Simulation summary

Sr2LaZnTe2 (space group P-3m1), wavelength: 633, thickness: 10
functional: r²SCAN, from the optical spectrum
free-carrier plasma energy: 2.52 eV

GaHfN2 (space group P3m1)
functional: r²SCAN+rVV10, from the optical spectrum
free-carrier plasma energy: 4.75 eV